Simulation summary

Pt4S3Se5 (Cm), sheet, 1 layer by r2SCAN+D3(BJ) -> energy of cleavage 0.44 J/m²
W2B3 (Imm2), (100) surface, 7.6 Å film by DFT-PBEsol -> density of electronic states g(E) within roughly 0.2 eV on either side of the Fermi level 0.329 states/eV per atom
Co6Hf3B3SiGe2 (Fmm2) by DFT-HSE06 -> formation energy -0.40 eV per atom
SnTiNb2S8 (C2), Bi substituting for Sn, 1 in 4 by PET-OMAD-S (machine-learned potential) (remark: doubtful: it includes the strain energy of another functional's geometry) -> substitution energy 0.65 eV